{"compound": "vapor-phase C2F5I splitting into neutral CF2I and CF3 fragments", "system": "parent molecule: pentafluoroiodoethane", "method": "ωB97M-V//ωB97X-D3(BJ)", "remark": "not checked against measurements", "D_0 [eV]": 3.93}
{"compound": "amorphous Si3N4 surface with 4.3 NH2 nm⁻² and 4.3 NH nm⁻²", "system": "reaction N-H* + Ru(C6H6)(chd) → N-Ru(C6H6)(chd·H)* (Ru(C6H6)(chd) = (benzene)(1,3-cyclohexadiene)ruthenium) at a full inhibitor layer of acetic acid (bound by AcOH + NH2* → C2H3O2* + NH3; 4.3 per nm²), 1.16 nm² cell", "method": "optB88-vdW//r2SCAN+rVV10", "remark": "not checked against measurements; a spectator ligand has slipped on or left its metal; its edge-sharing tetrahedra may be unusually reactive; one patch of a glass that a learned potential made; the slab has a lower form", "ΔE‡ relative to the separated reactants [eV]": 0.99, "E_TS − E_IS, with the adsorbed state as initial state (IS) [eV]": 2.01, "E_TS(inhibited) − E_TS(uninhibited), each at its best site [eV]": 0.40, "reaction energy from the separated reactants to the adsorbed products [eV]": 0.64}
{"compound": "Mo(CH2CHCH2)Cp(CO)2 adsorbed on Mo(110) precovered with 2.9 CH2CHCH2 per nm²", "system": "1.75 nm² cell", "method": "rev-vdW-DF2", "remark": "the layer rearranges into a higher form than its reference, and a lower one may exist; an adsorbed state may be short-lived; the search may have missed a lower arrangement of the layer", "sum of net atomic Bader charges over the adsorbate [e]": -2.89, "adsorption-induced work function change [eV]": -0.15, "ω_max of the adsorbate (harmonic) [1/cm]": 3174}
{"compound": "OsAl", "space_group": "No. 221", "system": "Al on Os's site paired with one Os vacancy", "method": "r2SCAN + transition-state theory with r2SCAN vibrations", "remark": "this method missed its lab check on diffusion in compounds; uses lower magnetic states in which it wasn't relaxed", "log10 of the defect diffusion coefficient in cm²/s at 300 °C": -27.5}
{"compound": "gaseous HfCp(OMe)2⁺", "system": "singlet, cation of: (cyclopentadienyl)dimethoxohafnium", "method": "ωB97X-D3(BJ)", "zero-point energy E_ZP [eV]": 4.602}
{"compound": "V-phase Sc2AlSi2", "system": "r2SCAN structure", "method": "r2SCAN + Boltzmann transport with a constant mean free path", "remark": "this method missed its lab check; the bands' parts of the mean Hall coefficient nearly cancel, so unequal scattering could change even its sign", "low-field ordinary Hall constant at 295 K for a field applied along the a direction (positive if hole-like) [×10⁻¹⁰ m³/C]": 3.37, "ordinary Hall coefficient R_0 in the low-field limit (T = 295 K, H ∥ c, negative for electrons) [×10⁻¹⁰ m³/C]": -6.73, "low-field ordinary Hall constant at 295 K, averaged over field directions (positive if hole-like) [×10⁻¹⁰ m³/C]": 0.005}
{"compound": "A15 V3Ir", "system": "r2SCAN structure", "method": "LAK", "ρ₀λ figure of merit in the constant-mean-free-path approximation [×10⁻¹⁶ Ω m²]": 14.4}
{"compound": "rutile TiO2", "system": "(001) film strained 50% of the way to the lattice of IrO2, space group P42/mnm, the ideal rutile cell's axes a ≤ b", "method": "DFT (LDA)", "remark": "not checked against measurements", "unit cell parameter a [Å]": 4.496, "unit-cell dimension b [Å]": 4.496, "length of lattice vector c [Å]": 2.944, "formula-unit volume [Å^3]": 29.75}
{"compound": "amorphous InGaZnO4 (a-InGaZnO4)", "system": "Ga atom (neighbours O at 1.84, 1.85, 1.88 and 1.88 Å; H at 2.18 Å; nearest metal Zn at 2.85 Å; 2.18 Å from the defect) at interstitial H (charge 0; as H on metal; nearest metals Zn at 1.7 Å, Ga at 2.2 Å, Zn at 2.8 Å, Ga at 2.8 Å and Ga at 3.0 Å)", "method": "HSE06 on r2SCAN geometries", "remark": "a learned potential made the glass; this method's Ga and In couplings were 30 to 70% too small in two measured radicals; the isotropic part lacks core polarization; this form is never the stable one in HSE06", "isotropic component of the ⁶⁹Ga hyperfine coupling tensor [MHz]": -79.3, "⁶⁹Ga principal hyperfine coupling (smallest in magnitude) [MHz]": -73.7, "gallium-69 principal hyperfine parameter A of intermediate magnitude [MHz]": -81.0, "⁶⁹Ga hyperfine principal value (largest in magnitude) [MHz]": -83.3}
{"compound": "MoP", "space_group": "No. 187", "system": "H trapped at a vacancy of Mo, H next to 2 Mo", "method": "PBEsol on rescaled r2SCAN geometries", "remark": "not checked against measurements", "binding energy of interstitial hydrogen to the vacancy excluding ZPE (positive for attraction) [eV]": 0.50, "zero-point-corrected vacancy binding energy E_bind of interstitial H (ZPE from r2SCAN, positive when binding is favorable) [eV]": 0.52}
{"compound": "an isolated pair of neutral Y and Hg atoms", "system": "lowest electronic state found, head-on collision, by centre-of-mass energy", "method": "scalar-relativistic ωB97M-V", "remark": "not checked against measurements", "distance of closest approach at 1000 eV [Å]": 0.728, "distance of closest approach at 3000 eV [Å]": 0.530}
{"compound": "clean (010)-oriented NiSi surface (Pnma convention, b shorter than a and c)", "system": "Cl atom (bonded to Si of the surface) of reacted SiH3Cl (split into SiH3 (on Ni and Si) and Cl (on Si)), coverage 0.89 per nm²", "method": "PBEsol ΔSCF on r2SCAN+rVV10 geometries", "remark": "not checked against measurements; the thin slab distorts; the surface is metastable, as it has a lower form; other products may be lower", "BE(Cl 2p3/2) + Φ(adsorbate-free surface) − BE(Cl 2p3/2, Cl bonded to Si in SiH3Cl gas) [eV]": -2.77}
{"compound": "gas-phase dissociative electron attachment e⁻ + CH3CO → CMe + O⁻", "system": "parent molecule: acetyl radical", "method": "PBE0-D3(BJ)//ωB97X-D3(BJ)", "remark": "not checked against measurements", "reaction threshold energy from thermochemistry at 0 K [eV]": 6.49}
{"compound": "amorphous gallium zinc oxide with an atomic Ga:Zn ratio of 1:2", "system": "Ga atom (bonded to 4 O at 1.82 to 1.88 Å) (the lower in coupling of 2 such), defect-free, quenched sample 2", "method": "LAK on r2SCAN geometries", "remark": "such values missed their lab check; a learned potential made the glass", "⁷¹Ga quadrupole coupling constant (C_Q) [MHz]": 7.6}
{"compound": "amorphous In-Zn oxide (In:Zn = 5:1)", "system": "O atom (bonded to 4 In; 3.73 Å from the defect) at interstitial H (charge -1; as a hydroxyl; nearest metals Zn at 2.1 Å, In at 2.5 Å, In at 2.5 Å, In at 2.6 Å and In at 3.2 Å)", "method": "DFT (r2SCAN)", "remark": "not checked against measurements; a learned potential made the glass; it may ionize in a larger cell; metals trap two of the electrons, and in HSE06 such forms are almost never as stable as charge +1; without the cell's charged background, about 0.2 eV higher per unit of positive charge; with the core hole its sign may differ", "ΔE_B(O 1s, initial state) with respect to the pristine-film O average [eV]": 0.22, "O 1s BE shift (initial state only, same atom, defective minus pristine) [eV]": -0.11}
{"compound": "a-In–Ga–Zn–O with cation ratio In:Ga:Zn = 2:1:2", "system": "O atom (bonded to 2 In and 2 Zn; 2.51 Å from the defect) at interstitial H (charge -1; as H on metal; nearest metals Zn at 1.6 Å, In at 2.0 Å, Zn at 2.8 Å, Zn at 3.5 Å and Zn at 3.6 Å)", "method": "DFT (r2SCAN)", "remark": "not checked against measurements; a learned potential made the glass; usually not the lowest form at this charge; without the cell's charged background, about 0.2 eV higher per unit of positive charge; with the core hole its sign may differ", "ΔE_B(O 1s, initial state) with respect to the pristine-film O average [eV]": 0.12, "O 1s BE shift (initial state only, same atom, defective minus pristine) [eV]": -0.22}
{"compound": "a-In–Ga–Zn–O with cation ratio In:Ga:Zn = 1:3:2", "system": "O atom (bonded to 1 In, 1 Ga and 1 Zn; 3.12 Å from the defect) at an O vacancy (charge 0; the missing O was bonded to 1 In, 1 Ga and 1 Zn; nearest metals Zn at 1.5 Å, Ga at 1.6 Å, In at 2.5 Å, Ga at 3.1 Å and Ga at 3.1 Å)", "method": "DFT (r2SCAN)", "remark": "not checked against measurements; a learned potential made the glass; with the core hole its sign may differ", "ΔE_B(O 1s, initial state) with respect to the pristine-film O average [eV]": 0.10, "O 1s BE shift (initial state only, same atom, defective minus pristine) [eV]": 0.17}
{"compound": "a perfect crystal of fcc Ir", "system": "pulled normal to (113) at 0 K with the lateral lattice held and no shear, in its smallest cell, which allows no slip, tension positive", "method": "RPBE", "normal stress under 0% tensile strain [GPa]": 0.1, "normal stress under 3% tensile strain [GPa]": 15.9, "normal stress under 6% tensile strain [GPa]": 27.6, "normal stress under 9% tensile strain [GPa]": 35.9, "normal stress under 12% tensile strain [GPa]": 41.4, "normal stress under 15% tensile strain [GPa]": 44.3}
{"compound": "the gas-phase dissociation ReO(OH) → Re(OH) + O", "method": "CCSD(T)//ωB97X-D3(BJ)", "remark": "not checked against measurements; some of this molecule's thresholds have a large triples correction", "D_0 [eV]": 6.68}
{"compound": "α-cristobalite SiO2(101) with a surface fluorine density of 4.9 nm⁻²", "system": "etch step (*O)3SiF + Cl(g) → (*O)2SiClF + *O• (Cl• breaking the Si-O back bond, from the Si side), 1.63 nm² cell", "method": "HSE06-D3(BJ)//r2SCAN+rVV10 with a CCSD(T) cluster correction", "remark": "this method missed its lab check on barriers; a lower path may exist; semilocal DFT tends to lower or remove radicals' barriers", "E(TS) − E(adsorbed reactants) [eV]": 1.96, "ΔE‡_rev [eV]": 0.54, "overall activation energy (maximum energy increase from any state to any subsequent state) [eV]": 1.96}
{"compound": "a-In–Ga–Zn–O with cation ratio In:Ga:Zn = 1:1:2", "system": "O atom (bonded to 2 In and 2 Zn; 2.94 Å from the defect) at interstitial H (charge -1; as a hydroxyl; nearest metals Zn at 2.3 Å, Zn at 2.5 Å, Zn at 2.6 Å, In at 2.9 Å and Zn at 2.9 Å)", "method": "DFT (r2SCAN)", "remark": "not checked against measurements; a learned potential made the glass; it may ionize in a larger cell; metals trap two of the electrons, and in HSE06 such forms are almost never as stable as charge +1; includes a lasting rearrangement of the glass; without the cell's charged background, about 0.2 eV higher per unit of positive charge; with the core hole its sign may differ", "ΔE_B(O 1s, initial state) with respect to the pristine-film O average [eV]": 0.41, "O 1s BE shift (initial state only, same atom, defective minus pristine) [eV]": -0.09}
{"compound": "step acac + O → CH3C(O)CHC(CH2)O + OH with all species adsorbed on ruthenium (0001)", "system": "acac: acetylacetonate", "method": "rev-vdW-DF2", "remark": "not checked against measurements", "reaction energy relative to isolated adsorbed species, without coadsorbate interactions [eV]": 0.19}
{"compound": "aqueous-phase [Si(C2H4NO2)2(OH)2]", "system": "octahedral, singlet, ligand bound by 2 amine N and 2 carboxyl O; ligand, in any protonation state: glycinate", "method": "ωB97M-V/SMD//B3LYP-D4 with no outer waters", "Si partial atomic charge (IAO) [e]": 1.79, "mean intrinsic atomic orbital charge per glycinate ligand [e]": -0.34, "mean IAO partial charge on the OH ligands [e]": -0.55, "highest IAO charge on any H atom [e]": 0.398}
{"compound": "MoF6 on free-standing graphene", "system": "coverage 0.77 per nm², intact", "method": "r2SCAN+rVV10", "adsorbate charge state from Bader charge analysis (net charge, electron gain negative) [e]": -0.39, "work function change upon adsorption [eV]": 1.70, "absolute net spin population of the adsorbate from Hirshfeld analysis [Bohr magnetons]": 0.37}